DFT results

ReMo3S6Se2 (P3m1) by PBE -> density of states within about 0.4 eV of the Fermi level 0.213 states/eV per atom
Nb2TiCN2 (P-3m1) by WC -> density of states within about 0.2 eV of the Fermi level 0.419 states/eV per atom
InYN2 (P4/mmm) by PET-OMat-S (machine-learned potential) -> shear modulus (Hill average) 97.90 GPa, Young's modulus (Hill average) 240.5 GPa, elastic constant C11 294.0 GPa, elastic constant C12 57.05 GPa, elastic constant C13 90.37 GPa, elastic constant C33 264.7 GPa
Ti3SnO8 (P-4) by PBEsol -> density 2.244 g/cm³, mean distance to the nearest neighbour 1.815 Å, lattice constant a 5.840 Å, lattice constant c 8.468 Å, mean distance from the O site to its 2 nearest neighbours 1.838 Å